compound; symmetry; system; theory; remark; result; experimental value
Cu₂HgAl₂S₅; Cc; -; revPBE0; -; calculated VBM–CBM gap 2.14 eV; -
MgPbZn2Se2S2; Cm; -; TASK; -; average electron effective mass 0.34 m0; -
Fe₂Pt₃Pd₂; C2/m; in the unit cell of Fe₂Pt₃Ni₂; r2SCAN meta-GGA; -; magnetization M 1.12 Bohr magnetons per atom; -
ScPt5As; P4/mmm; -; DFT (PBEsol); -; formation energy from the elements -0.76 eV/atom; -
MnAlB; C2/m; ε_biax = +1.2% in the (001) plane; AM05; -; near-Fermi-level density of states (DOS, window half-width ≈ 0.2 eV) 0.265 states/eV per atom; -
SrPbMgH₆; P3m1; shear strain of +2.4% between the [0001] and [11̄00] directions; SCAN0; -; "calculated minimum vertical band gap 3.892 eV; median optical transition energy 6.217 eV"; -
C₆H₄BrAsO₂; P1; external pressure of 2 GPa; rVV10; -; average electron effective mass 1.27 m0; -
ScTiCu4Ga2; P4/mmm; -; MACE-MPA-0 (machine-learned potential); -; compression modulus 102 GPa; -
Ir₇In; Fm3̄m; in the unit cell of Pt₇In; HSE06 hybrid DFT; doubtful; near-Fermi-level density of states (DOS, window half-width ≈ 0.2 eV) 0.747 states/eV per atom; -
Li₂BaNb₂O₇; I4/mmm; -; DFT-LDA; doubtful: it includes the strain energy of another functional's geometry; formation energy from the elements -3.02 eV/atom; -
BiTe; Fm-3m; -; r2SCAN meta-GGA; doubtful; near-Fermi-level density of states (DOS, window half-width ≈ 0.2 eV) 0.800 states/eV per atom; -
Ga₅Al₃TeSe₇; P3m1; external pressure of 1.5 GPa; HSE06+D3; -; average volume per atom 24.4 Å^3/atom; -
antipolar orthorhombic HfO₂; -; shear strain of +4.5% between the [001] and [010] directions; r2SCAN meta-GGA; -; calculated minimum vertical band gap 4.963 eV; unstrained HfO2 (phase not stated): smallest direct gap 5.9 eV
Fe₄Al₃Ge; P4/mmm; -; optB86b-vdW; doubtful: the run may have ended in a false, metastable or unconverged electronic or spin state; "near-Fermi-level density of states (DOS, window half-width ≈ 0.2 eV) 1.189 states/eV per atom; largest local spin magnetic moment μ_spin 0.005 μB"; -
Rb2PdH6; Fm-3m; -1% biaxial strain in the (001) plane; MGGAC; doubtful; average electron effective mass 0.72 m0; -
Cd₃BeS₂Te₂; Pm; under biaxial strain of +1.5% in the (001) plane, other dimensions fixed; DFT (PBEsol); -; average electron effective mass 0.11 m0; -